Computed values

Task: estimate the GGA-PBEsol result for Al3Ga2InN6 (space group Cm, no. 8) (-1.5% [100] uniaxial strain).
Answer: lattice constant a 5.466 Å, lattice constant b 9.649 Å, lattice constant c 5.185 Å, density 5.092 g/cm³, mean distance to the nearest neighbour 1.915 Å and shortest distance from Ga to its first shell of neighbours 1.952 Å

Q: What does PBE+U give for CoF8K2V (space group Cmme, no. 67)?
A: The lattice constant a is 11.07 Å, the lattice constant b is 11.10 Å and the lattice constant c is 5.986 Å.

Task: estimate the LDA result for Mg4P2Se (space group P4/mmm).
Answer: lattice constant a 5.275 Å, lattice constant c 5.181 Å, density 2.743 g/cm³ and mean distance to the nearest neighbour 2.597 Å

Q: What does PBE+D3(BJ) give for HfPtSe4 (space group C2/m, no. 12) ((100) plane strained biaxially by +1.2%)?
A: The lattice constant a is 13.10 Å, the lattice constant b is 3.759 Å, the lattice constant c is 6.201 Å, the density is 8.302 g/cm³, the mean distance to the nearest neighbour is 2.580 Å and the shortest distance from Se to its first shell of neighbours is 2.559 Å.